Calculated properties

cubic YZrMo4 in F-43m, no. 216 by r2SCAN -> interband imaginary permittivity ε″ at 3 eV 17, interband imaginary permittivity ε″ at 5 eV 10
hexagonal CuGa in P6/mmm, no. 191 by r2SCAN -> interband imaginary permittivity ε″ at 3 eV 10, interband imaginary permittivity ε″ at 5 eV 7.0